Task: estimate the r2SCAN result for the sodium palladium oxide Na2PdO3 [C2/m].
Answer: electron effective mass for density of states calculations 2.6 m₀, conduction-band effective DOS at 300 K 1.1e+20 per cm³, gap to the next-higher conduction band 0.22 eV, mh* 2.4 m₀, hole density-of-states effective mass 4.6 m₀ and 300 K effective density of valence-band states NV 2.5e+20 per cm³

Task: estimate the r²SCAN shifted to the HSE06 gap result for the rubidium yttrium tantalum oxide Rb3YTa2O8 [P-3m1].
Answer: absorption threshold for vertical transitions at α = 1 μm⁻¹ 6.19 eV, calculated absorption onset relative to the band gap 0.30 eV, absorption threshold for vertical transitions at α = 10 μm⁻¹ 6.74 eV, direct optical absorption coefficient α at λ = 589 nm 0.00 per μm and ideal solar cell efficiency for a 0.5 μm thick absorber with direct absorption only 0.0 %